Simulation summary

Compound & Symmetry & Functional & Remark & Electron band mass [m₀] \\
\hline
SeP2O6F2 & P-3 & rVV10 & doubtful & 3.37 \\
InAl3P3Sb & Pmm2 & r²SCAN & - & 0.30 \\
LuRb$_{2}$CsI$_{6}$ & #146 & SOGGA & doubtful & 2.11 \\
Ba$_{2}$KPO & #123 & mTASK & - & 0.33 \\
ZnPbBe$_{2}$Te$_{4}$ & #156 & r²SCAN & - & 0.59 \\
Ba3Mg3AsP2H3 & R3 & GGA-PBEsol & - & 0.30 \\
Na2CdSTe & P3m1 & mBJ & - & 0.23 \\
ZrSiC2 & P3m1 & SCAN+rVV10 & doubtful & 0.26 \\
Lu$_{2}$MgO$_{4}$ & #74 & BEEF-vdW & - & 0.37 \\
CdPb$_{3}$STe$_{3}$ & #38 & r²SCAN & - & 0.22 \\
AgBaAsO$_{4}$ & #63 & r2SCAN+D3(BJ)-ATM & - & 0.38 \\
Zn$_{3}$CaS$_{2}$Se$_{2}$ & #160 & HSE & - & 0.19 \\